First-principles data

bixbyite In2O3, Rh on the In site, charge +2, spin 1, on the In site with 6 O at a mean 2.18 Å, about Ci symmetry, nucleus: In with 6 O at 2.10 to 2.39 Å, 3.37 Å from the atom with the most spin, mean of 2 alike
functional: PBEsol on HSE06 geometries
indium-115 quadrupole coupling constant eQV_zz/h: -153 MHz
Voronoi spin population of the atom: 0.010 electrons